Computed values

Task: estimate the DFT (r2SCAN) result for AlTa2O6 in P42/mnm.
Answer: modulus of elasticity in shear 131 GPa and E 336 GPa